DFT results

aqueous-phase Mo–O bond scission via O-attack of NH₂OH on the MoO₃ model cluster MoO₂(OH)-OMoO₂OH, 3 additional explicit waters, etchant concentration 1 mol L⁻¹, via initial coordination of the entering ligand to the metal, not the lowest route located by LC-ωPBE-D3(BJ)/SMD//B3LYP-D4 (remark: this method missed its lab check; the metal has fewer neighbors than in many solids, so may react far more easily than its film; the metal may hold too few waters; ωB97M-V's barriers on metals are below measured ones; forms with a further bridge, which can be much lower, were left out) -> ΔG‡ at 25 °C (maximum rise in G from the reactants or any prior minimum) 42.1 kJ/mol
wet-etch step in which HF and H₃O⁺ in water jointly break the Si-O bond of the SiGe cluster model SiH(GeH₃)₂-OH, alternative to the most favorable pathway found, direct with no intermediate adduct, 3 additional explicit H₂O, 1 M preformed etchant complex by ωB97M-V/SMD//B3LYP-D4 (remark: this method missed its lab check) -> ΔG‡ at 25 °C (maximum rise in G from the reactants or any prior minimum) 44.2 kJ/mol
the aqueous cleavage of the Si-N bond of Si(NH2)3-NH2 (a cluster model of silicon nitride) by HF with H3PO4, 3 further explicit waters, etchant at 1 mol/L, its parts already together, a second alternative to the lowest path found, associative path by PBE0-D3(BJ)/SMD//B3LYP-D4 (remark: this method missed its lab check; rough, as a constrained structure stands in for a saddle; ωB97M-V's Si-N barriers are far below those from measured etch rates) -> ΔG‡ at 25 °C (maximum rise in G from the reactants or any prior minimum) 49.1 kJ/mol
NH₃-mediated Si–Ge bond hydrolysis in SiH₂(OH)–GeH₃ (SiGe cluster model) in water, 3 additional explicit water molecules, 1 M etchant, direct pathway without an adduct, not the lowest path found by ωB97M-V/SMD//B3LYP-D4 (remark: this method missed its lab check; ωB97M-V's barriers for Ge and SiGe are far above those from measured etch rates) -> ΔG‡ at 25 °C (maximum rise in G from the reactants or any prior minimum) 49.2 kJ/mol
Si–O cleavage reaction Si(CH₃)₂(OH)–OSi(OH)₃ + HF + H₃PO₄ in water (cluster model of low-k OSG), 3 additional explicit water molecules, 1 M preassociated etchant, associative pathway by r2SCAN-D4/SMD//B3LYP-D4 (remark: this method missed its lab check) -> ΔG‡ at 25 °C (maximum rise in G from the reactants or any prior minimum) 71.3 kJ/mol, log10 of the reaction rate per bond in 1/s from the Eyring equation at 25 °C with the preassociated etchant complex at 1 M 0.3
the aqueous oxidation of the Si-Ge bond of Si(OH)2-Ge on an edge of a ten-atom cage cut from silicon and capped with H, as on a (100) face, with Si elsewhere (a cluster model of SiGe) by peracetic acid, 3 further explicit waters, etchant at 1 mol/L, multistep oxidation by ωB97M-V/SMD//B3LYP-D4 (remark: this method missed its lab check; ωB97M-V's barriers for Ge and SiGe are far above those from measured etch rates) -> ΔG‡ at 25 °C (maximum rise in G from the reactants or any prior minimum) 70.7 kJ/mol, log10 of the per-bond transition state theory rate in s⁻¹ at 25 °C in 1 M etchant 0.4, per-bond log_10(k_TST/L mol⁻¹ s⁻¹) at 25 °C in the dilute limit 0.4
oxidation of the Si–H bond of SiH₃-H in aqueous H₂O₂/HF solution, concerted oxidation pathway, 3 extra explicit waters, 1 mol L⁻¹ pre-associated etchant by PBE0-D3(BJ)/SMD//B3LYP-D4 (remark: this method missed its lab check) -> ΔG‡ at 25 °C (maximum rise in G from the reactants or any prior minimum) 125.6 kJ/mol, log10 of the reaction rate per bond in 1/s from the Eyring equation at 25 °C with the preassociated etchant complex at 1 M -9.2
Ge–O bond-breaking reaction Ge(OH)₃-OSiH₃ + F⁻ in water (SiGe oxide cluster model), microsolvated by 2 extra waters, 1 mol/L etchant, associative route by LC-ωPBE-D3(BJ)/SMD//B3LYP-D4 (remark: this method missed its lab check) -> ΔG‡ at 25 °C (maximum rise in G from the reactants or any prior minimum) 55.9 kJ/mol, log10 of the per-bond transition state theory rate in s⁻¹ at 25 °C in 1 M etchant 3.0
aqueous-phase rupture of the Ge–H bond of GeH₃-H by the OH⁻ anion, with the N(CH₃)₄⁺ cation, 3 additional explicit water molecules, 1 M preassociated etchant, associative pathway by ωB97M-V/SMD//B3LYP-D4 (remark: this method missed its lab check; rough, as its top isn't a saddle; ωB97M-V's barriers for Ge and SiGe are far above those from measured etch rates) -> ΔG‡ at 25 °C (maximum rise in G from the reactants or any prior minimum) 112.4 kJ/mol, log10 of the reaction rate per bond in 1/s from the Eyring equation at 25 °C with the preassociated etchant complex at 1 M -6.9
cleavage of the Si–H bond in the SiGeSn cluster model Si(SiH₃)(SnH₃)(OH)-H by aqueous F⁻, microsolvated by 3 extra waters, 1 mol/L etchant, associative route by ωB97M-V/C-PCM//B3LYP-D4 (remark: this method missed its lab check) -> ΔG‡ at 25 °C (maximum rise in G from the reactants or any prior minimum) 79.6 kJ/mol, log10 of the per-bond transition state theory rate in s⁻¹ at 25 °C in 1 M etchant -1.1
Si–Si bond cleavage in the SiGe cluster model Si(OH)₃-Si(GeH₃)₃ by HF₂⁻ in aqueous solution, microsolvated by 3 extra waters, 1 mol/L etchant, associative route by ωB97M-V/SMD//B3LYP-D4 (remark: this method missed its lab check) -> ΔG‡ at 25 °C (maximum rise in G from the reactants or any prior minimum) 48.9 kJ/mol, log10 of the per-bond transition state theory rate in s⁻¹ at 25 °C in 1 M etchant 4.2, per-bond log_10(k_TST/L mol⁻¹ s⁻¹) at 25 °C in the dilute limit 4.2
aqueous cleavage of the Si-Ge bond of SiH2-Ge on an edge of a ten-atom cage cut from silicon and capped with H, as on a (100) face, with Si elsewhere (a cluster model of SiGe) by water, 3 additional explicit water molecules, pure water, associative pathway, not the lowest one found by ωB97M-V/SMD//B3LYP-D4 (remark: this method missed its lab check; rough, as a constrained structure stands in for a saddle; a structure keeps a stray imaginary mode; ωB97M-V's barriers for Ge and SiGe are far above those from measured etch rates) -> ΔG‡ at 25 °C (maximum rise in G from the reactants or any prior minimum) 102.4 kJ/mol
aqueous Nb–N bond cleavage by H2O in NbO(OH)₂-NHNbO(OH)₂ (oxidized Nb nitride surface cluster), hydrolytic cleavage in neat water with 3 additional explicit waters by ωB97M-V/C-PCM//B3LYP-D4 (remark: this method missed its lab check; the metal has fewer neighbors than in many solids, so may react far more easily than its film; the metal may hold too few waters; ωB97M-V's barriers on metals are below measured ones; forms with a further bridge, which can be much lower, were left out) -> ΔG‡ at 25 °C (maximum rise in G from the reactants or any prior minimum) 31.1 kJ/mol, lg(k/s⁻¹) per bond from Eyring theory in pure H2O at 25 °C 7.3
Si–Si bond cleavage in the silicon cluster model SiH₂(OH)-SiH₃ by HF and H₃O⁺ in aqueous solution, 3 additional explicit water molecules, 1 M preassociated etchant, associative pathway by ωB97M-V/C-PCM//B3LYP-D4 (remark: this method missed its lab check) -> ΔG‡ at 25 °C (maximum rise in G from the reactants or any prior minimum) 121.3 kJ/mol, log10 of the reaction rate per bond in 1/s from the Eyring equation at 25 °C with the preassociated etchant complex at 1 M -8.5
aqueous Hf–N bond cleavage by H2O in Hf(OH)₃-NH₂ (oxidized Hf nitride surface cluster), hydrolytic cleavage in neat water with 3 additional explicit waters by PBE0-D3(BJ)/SMD//B3LYP-D4 (remark: this method missed its lab check; the metal has fewer neighbors than in many solids, so may react far more easily than its film; the metal may hold too few waters; ωB97M-V's barriers on metals are below measured ones) -> ΔG‡ at 25 °C (maximum rise in G from the reactants or any prior minimum) 53.3 kJ/mol, lg(k/s⁻¹) per bond from Eyring theory in pure H2O at 25 °C 3.5
HCl-mediated splitting of the Ti–O bond in the Ti(OH)₃-OSi(OH)₃ cluster model of titanium silicate in aqueous media, 3 additional explicit water molecules, 1 M preassociated etchant, incoming ligand binds to the metal first by ωB97M-V/C-PCM//B3LYP-D4 (remark: this method missed its lab check; the metal has fewer neighbors than in many solids, so may react far more easily than its film; the metal may hold too few waters; ωB97M-V's barriers on metals are below measured ones; forms with a further bridge, which can be much lower, were left out) -> ΔG‡ at 25 °C (maximum rise in G from the reactants or any prior minimum) 50.5 kJ/mol, log10 of the reaction rate per bond in 1/s from the Eyring equation at 25 °C with the preassociated etchant complex at 1 M 3.9
acid hydrolysis of the Ti–O bond in the TiO₂ cluster model TiF₃-OTi(OH)₃ by aqueous H₃O⁺, reactants plus 3 explicit H2O, etchant conc. 1 M, hydrolysis route by r2SCAN-D4/SMD//B3LYP-D4 (remark: this method missed its lab check; the metal has fewer neighbors than in many solids, so may react far more easily than its film; the metal may hold too few waters; ωB97M-V's barriers on metals are below measured ones; forms with a further bridge, which can be much lower, were left out) -> ΔG‡ at 25 °C (maximum rise in G from the reactants or any prior minimum) 62.0 kJ/mol, log10 of the per-bond transition state theory rate in s⁻¹ at 25 °C in 1 M etchant 1.9
the aqueous cleavage of the Si-Ge bond of SiH2(OH)-GeH3 (a cluster model of SiGe) by acid hydrolysis with H3O⁺, 3 further explicit waters, etchant at 1 mol/L, direct path with no adduct by ωB97M-V/C-PCM//B3LYP-D4 (remark: this method missed its lab check; probably too high, as the hydronium must stay beside the bond; ωB97M-V's barriers for Ge and SiGe are far above those from measured etch rates) -> ΔG‡ at 25 °C (maximum rise in G from the reactants or any prior minimum) 148.0 kJ/mol, log10 of the per-bond transition state theory rate in s⁻¹ at 25 °C in 1 M etchant -13.1
Si–O bond cleavage in SiF₃-OSiH₃ (a cluster model of SiO₂) by OH⁻ in aqueous solution, 1 further explicit water, etchant at 1 mol/L, associative path by r2SCAN-D4/SMD//B3LYP-D4 (remark: this method missed its lab check; with so few waters the barrier may be far off) -> ΔG‡ at 25 °C (maximum rise in G from the reactants or any prior minimum) 77.2 kJ/mol, log10 of the per-bond transition state theory rate in s⁻¹ at 25 °C in 1 M etchant -0.7
H₃PO₄-aided breaking of the Si-Si bond by H2O under aqueous conditions in silicon modeled as the cluster Si(SiH₃)₂F-SiH₃, 3 added explicit waters, c(etchant) = 1 mol/L, associative path instead of the lowest path located by ωB97M-V/C-PCM//B3LYP-D4 (remark: this method missed its lab check) -> ΔG‡ at 25 °C (maximum rise in G from the reactants or any prior minimum) 132.1 kJ/mol
aqueous cleavage of the Si-Si bond of SiH-Si at a corner of a ten-atom cage cut from silicon and capped with H, as on a (111) face (a cluster model of silicon) by HF with H3O⁺, direct reaction with 1 M pre-associated etchant without forming an adduct, 3 extra explicit solvent waters by LC-ωPBE-D3(BJ)/SMD//B3LYP-D4 (remark: this method missed its lab check) -> ΔG‡ at 25 °C (maximum rise in G from the reactants or any prior minimum) 173.0 kJ/mol, log10 of the reaction rate per bond in 1/s from the Eyring equation at 25 °C with the preassociated etchant complex at 1 M -17.5
the aqueous cleavage of the Zr-O bond of Zr(OSiH3)2(OH)-OSiH3 (a cluster model of a silicate of Zr) by HF2⁻, 3 further explicit waters, etchant at 1 mol/L, an alternative to the lowest path found, a path on which the metal first binds the new group by ωB97M-V/SMD//B3LYP-D4 (remark: this method missed its lab check; the metal has fewer neighbors than in many solids, so may react far more easily than its film; the metal may hold too few waters; ωB97M-V's barriers on metals are below measured ones; forms with a further bridge, which can be much lower, were left out) -> ΔG‡ at 25 °C (maximum rise in G from the reactants or any prior minimum) 79.2 kJ/mol
oxidative reaction of CH3C(O)OOH with the Ge–Ge linkage of Ge(OH)₂F–GeH₃ (a molecular model of germanium) in aqueous medium, 3 further explicit waters, etchant at 1 mol/L, a second alternative to the lowest path found, multistep oxidation by ωB97M-V/C-PCM//B3LYP-D4 (remark: this method missed its lab check; probably too high, as this functional overestimates saddles with a long O-O bond; ωB97M-V's barriers for Ge and SiGe are far above those from measured etch rates) -> ΔG‡ at 25 °C (maximum rise in G from the reactants or any prior minimum) 110.8 kJ/mol
aqueous cleavage of the Si-O bond of Si(OH)3-OCH3 (a cluster model of deposited SiO2) by water (helped by H3PO4), microsolvated by 3 extra waters, 1 mol/L etchant, associative route by ωB97M-V/SMD//B3LYP-D4 (remark: this method missed its lab check) -> ΔG‡ at 25 °C (maximum rise in G from the reactants or any prior minimum) 69.4 kJ/mol, log10 of the per-bond transition state theory rate in s⁻¹ at 25 °C in 1 M etchant 0.6, per-bond log_10(k_TST/L mol⁻¹ s⁻¹) at 25 °C in the dilute limit 0.6